Calculated properties

Crystal  Case  Method  r(O···C) of the scissile bond in the transition structure [Å]  Imaginary frequency of the transition state (magnitude, rigid slab) [1/cm]  net Bader charge of the adsorbate at the transition state [e]  Zero-point vibrational energy correction to the forward reaction barrier [eV]
surface reaction cyclo[CH(O)CH₂CH₂CHCHCH](ads) → chd(ads) + O(ads) on Ru(101̄1)  chd: 1,3-cyclohexadiene  rev-vdW-DF2  2.00  376  -0.85  -0.07
surface reaction cyclo[CH(O)CHCH₂CH₂CHCH](ads) → chd(ads) + O(ads) on Rh(211)  chd: 1,3-cyclohexadiene  rev-vdW-DF2  1.89  318  -0.65  0.00